Simulation summary

When hexagonal LuIr3B2 (#191) is calculated with TASK (remark: not checked against measurements; the lattice has imaginary phonons at 295 K in one or more functionals), the (ρ₀λ)_a, constant mean free path is 25.2 ×10⁻¹⁶ Ω m², the c-axis ρ₀λ figure of merit in the constant-mean-free-path approximation is 8.42 ×10⁻¹⁶ Ω m² and the directionally averaged resistivity–mean free path product, constant-λ approximation is 15.1 ×10⁻¹⁶ Ω m².
We ran LAK on rhombohedral Ti5Al2C3 (#166) (cell and coordinates from the r²SCAN meta-GGA) and found that its (ρ₀λ)_a, constant mean free path is 13.7 ×10⁻¹⁶ Ω m², its c-axis ρ₀λ figure of merit in the constant-mean-free-path approximation is 73.3 ×10⁻¹⁶ Ω m² and its ρ0λ from the directionally averaged conductivity in the constant-mean-free-path approximation is 18.8 ×10⁻¹⁶ Ω m².
When tetragonal MgPt5As (#123) (cell and coordinates from the r²SCAN meta-GGA) is calculated with DFT-HSE06, the (ρ₀λ)_a, constant mean free path is 16.3 ×10⁻¹⁶ Ω m², the c-axis ρ₀λ figure of merit in the constant-mean-free-path approximation is 19.8 ×10⁻¹⁶ Ω m² and the ρ0λ from the directionally averaged conductivity in the constant-mean-free-path approximation is 17.4 ×10⁻¹⁶ Ω m².
When orthorhombic K3Au5Tl (#74) (r2SCAN cell and atomic positions, with b > c > a) is calculated with r²SCAN + spin-orbit coupling, the (ρ₀λ)_a, constant mean free path is 31.3 ×10⁻¹⁶ Ω m², the ρλ along the b axis at constant λ is 57.2 ×10⁻¹⁶ Ω m², the c-axis ρ₀λ figure of merit in the constant-mean-free-path approximation is 49.8 ×10⁻¹⁶ Ω m² and the ρ0λ from the directionally averaged conductivity in the constant-mean-free-path approximation is 43.1 ×10⁻¹⁶ Ω m².
When orthorhombic Sr3In11 (#71) (structure optimized with r2SCAN, axes chosen so that c > b > a) is calculated with DFT-PBEsol, the (ρ₀λ)_a, constant mean free path is 18.9 ×10⁻¹⁶ Ω m², the ρλ along the b axis at constant λ is 23.1 ×10⁻¹⁶ Ω m², the c-axis ρ₀λ figure of merit in the constant-mean-free-path approximation is 21.1 ×10⁻¹⁶ Ω m² and the ρ0λ from the directionally averaged conductivity in the constant-mean-free-path approximation is 20.9 ×10⁻¹⁶ Ω m².
We ran TASK on B20 RhSi (P213) (remark: not checked against measurements) and found that its resistivity–mean free path product, constant-λ approximation is 76.9 ×10⁻¹⁶ Ω m².
We ran DFT-PBEsol on Ca2Pt2In (C2/c) (r2SCAN structure, axes b < c < a) and found that its ρ0λ from the directionally averaged conductivity in the constant-mean-free-path approximation is 30.6 ×10⁻¹⁶ Ω m².
When CrB4 (Immm) (r2SCAN structure, axes a < b < c) is calculated with DFT-r2SCAN (remark: the lattice has imaginary phonons at 295 K in one or more functionals), the (ρ₀λ)_a, constant mean free path is 97.2 ×10⁻¹⁶ Ω m², the ρλ along the b axis at constant λ is 25.8 ×10⁻¹⁶ Ω m², the c-axis ρ₀λ figure of merit in the constant-mean-free-path approximation is 32.1 ×10⁻¹⁶ Ω m² and the ρ0λ from the directionally averaged conductivity in the constant-mean-free-path approximation is 37.4 ×10⁻¹⁶ Ω m².